| Formula | Symmetry | Theory | Result | measured |
|---|---|---|---|---|
| AuNi2Zn | I-4m2 | DFT-r2SCAN | ρ_calc 12.32 g/cm^3; ⟨dNN⟩ 2.612 Å; unit-cell parameter a 3.755 Å; unit-cell parameter c 7.263 Å; average distance from the Ni site to its 12 nearest neighbors 2.626 Å | - |
| SrCaNBr | P63mc | DFT-r2SCAN | ρ_calc 4.109 g/cm^3; ⟨dNN⟩ 2.674 Å; unit-cell parameter a 3.809 Å; unit-cell parameter c 14.25 Å; average distance from the Br site to its 6 nearest neighbors 3.174 Å | - |
| MnSi2 | P6222 | DFT-r2SCAN | ρ_calc 5.363 g/cm^3; ⟨dNN⟩ 2.464 Å; unit-cell parameter a 4.322 Å; unit-cell parameter c 6.380 Å; average distance from the Mn site to its 10 nearest neighbors 2.483 Å | MnSi2 (phase not stated): density = 5.24 g/cm³ (286 K) |
| MgCdSn2O6 | Pm | DFT-r2SCAN | ρ_calc 5.550 g/cm^3; ⟨dNN⟩ 2.031 Å; unit-cell parameter a 5.576 Å; unit-cell edge length b 3.245 Å; unit-cell parameter c 8.196 Å; interaxial angle β in the conventional cell 108.5 deg | - |
| NbMo4 | R-3m | DFT-r2SCAN | ρ_calc 9.871 g/cm^3; ⟨dNN⟩ 2.735 Å; unit-cell parameter a 4.492 Å; unit-cell parameter c 13.77 Å; average distance from the Nb site to its 8 nearest neighbors 2.762 Å | - |
| Pt4GaAl3 | P4/mmm | DFT-r2SCAN | ρ_calc 13.33 g/cm^3; ⟨dNN⟩ 2.656 Å; unit-cell parameter a 4.330 Å; unit-cell parameter c 6.188 Å; average distance from the Pt site to its 8 nearest neighbors 2.661 Å | - |
| LiLuSiCO6 | R3 | DFT-r2SCAN | ρ_calc 4.596 g/cm^3; ⟨dNN⟩ 1.563 Å; unit-cell parameter a 5.032 Å; unit-cell parameter c 15.71 Å; mean C–neighbor distance (3 nearest neighbors) 1.290 Å; mean Si–neighbor distance (3 nearest neighbors) 1.565 Å | - |
| Hg4S3Te | P3m1 | DFT-r2SCAN | ρ_calc 7.535 g/cm^3; ⟨dNN⟩ 2.594 Å; unit-cell parameter a 4.302 Å; unit-cell parameter c 14.11 Å; average distance from the Hg site to its 4 nearest neighbors 2.643 Å | - |